{"compound": "O⁻ formation via the gas-phase ion-pair process RhO + e → O⁻ + Rh⁺ + e", "method": "PBE0-D3(BJ)//ωB97X-D3(BJ)", "remark": "not checked against measurements; an atom's spin-orbit lowering may be too small", "thermodynamic energy threshold E_thr at 0 K [eV]": 10.12}
{"compound": "aqueous [Mo(OH)4(H2O)2]", "system": "distorted octahedral, triplet", "method": "ωB97M-V/SMD//B3LYP-D4 with no outer waters", "IAO partial charge of Mo [e]": 1.69, "mean IAO partial charge on the OH ligands [e]": -0.50, "mean net charge per inner-sphere water molecule in the intrinsic atomic orbital basis [e]": 0.15, "q_IAO(most positive H) [e]": 0.439, "spin population on Mo": 1.86}
{"compound": "oxygen vacancy in amorphous In–Ga–Zn–O (In:Ga:Zn = 2:3:1)", "system": "N = 174 atoms, sample 2, EF − E_CBM = 0, with respect to ½O₂", "method": "DD-PBE0", "remark": "a learned potential made the glass; not checked against measurements", "site-minimum formation energy, charge +2 [eV]": 2.65, "site-minimum formation energy, charge 0 [eV]": 2.30}
{"compound": "reaction cyclo[CH(SiCl)CHCHCHCH]* → cyclo[CH(Si)CHCHCHCH]* + Cl* on Si-terminated hexagonal MoSi2(10-11)", "method": "RPBE//rev-vdW-DF2", "ETS − EIS, with the adsorbed reactant as initial state [eV]": 0.33}
{"compound": "wurtzite ZnO", "system": "Mo_Zn center, charge +4, defect conc. 1E20 cm-3, w/o free-carrier scattering", "method": "r2SCAN + T-matrix and Boltzmann transport", "remark": "this method missed its lab check on dopants that give free carriers; the change in the bonds probably reaches beyond the atoms calculated; the longest shear waves are probably too slow; rough, as a distortion around the defect is nearly unstable", "mean phonon-defect scattering rate at 0.5 THz (mass perturbation only) [ns⁻¹]": 0.0028, "mean phonon-defect scattering rate at 1 THz (mass perturbation only) [ns⁻¹]": 0.045}
{"compound": "clean (111) surface of copper", "system": "HfCl4 adsorbed on a full inhibitor layer of acetylacetone (enol) (bound by Hacac → C5H7O2* + ½ H2; 2.7 per nm²), A = 1.48 nm², P = 10 Pa", "method": "transition-state theory on optB88-vdW//r2SCAN+rVV10", "remark": "not checked against measurements; the inhibitors move aside, over an unknown barrier; with estimated vibrations", "log10 of the equilibrium site occupancy (fraction of sites) by the intact molecule at 250 °C, neglecting reactions": 0.0}
{"compound": "gas-phase dissociative ionization e⁻ + SiH3(NMe2) → SiH2(NMe2)⁺ + H + 2 e⁻", "method": "CCSD(T)//ωB97X-D3(BJ)", "remark": "not checked against measurements", "thermodynamic energy threshold E_thr at 0 K [eV]": 10.01}
{"compound": "CoSi", "space_group": "P213", "system": "free-standing 0.88 nm thick (100) film, 16 atomic layers, both faces Co/Si-terminated and cut 0.87 Å above the next Co/Si layer, 300 K, current along the less conductive in-plane <100> axis", "method": "PBEsol on rescaled r2SCAN geometries", "remark": "not checked against measurements; functionals differ widely on its moments", "ballistic electrical conductance per unit transverse length [G₀/nm]": 4.53, "ballistic conductance per unit cross-sectional area [×10¹⁵ S/m²]": 0.400, "ballistic conductance per area normalized to the bulk value": 5.29, "conductivity relative to bulk at the same constant relaxation time": 4.11}
{"compound": "the reaction SiBrCl* → SiBr* + Cl* on Si-terminated C54-TiSi2(111)", "method": "RPBE//rev-vdW-DF2", "remark": "not checked against measurements", "ΔrE for separately adsorbed species [eV]": 0.20}
{"compound": "methylated silica glass (SiCOH) with three Si atoms for every two methyl groups (simulation cell Si₂₇C₁₈O₄₅H₅₄)", "system": "reaction Si-O + HBr → Si-Br + H-O of one molecule with one Si-O bond, attack at the Si of one SiO4 unit, 1.62 Å bond taken as typical, leaving O shared by 2 Si with a bridging angle of 139°", "method": "r2SCAN on r2SCAN+rVV10 geometries", "remark": "not checked against measurements; the glass is a bond-switching model", "reactant complex energy with respect to the isolated molecule and the empty glass [eV]": -0.13}
{"compound": "W(CH3C(CH2)(CH3)N)((CH3)3CN)(N(CH3)2)2 adsorbed on Si-terminated tetragonal WSi2(112)", "method": "optB88-vdW//rev-vdW-DF2", "remark": "the same calculation in rev-vdW-DF2 missed its lab check", "E_form using solid W and CH₄, NH₃ and H₂ gases as references [eV]": 6.43}
{"compound": "A-type La₂O₃", "system": "C_La center", "method": "DD-RSH-CAM", "remark": "r2SCAN misplaces the host's 4f levels; the host's gap may be too wide; this method missed its lab check", "(+/-) thermodynamic transition level above the valence band edge [eV]": 4.77, "(+/-) thermodynamic transition level below the conduction band edge [eV]": 1.51}